Calculated properties

Task: estimate the MS1 result for Cs-site Ba in CsKPdH4 (space group I-4m2) (1 of 4 replaced) (remark: doubtful: it includes the strain energy of another functional's geometry).
Answer: substitutional energy -0.6 eV